Computed values

formula	system	functional	remark	theoretical band gap Eg (counting any defect levels) [eV]
Zn+Ge co-substituted rocksalt GaN (cation-site fractions: 16.7% Zn, 16.7% Ge)	σ = 0, single SQS configuration, Ga32Zn8Ge8N48	HSE06 on r2SCAN+rVV10 geometries	this method missed its lab check	1.40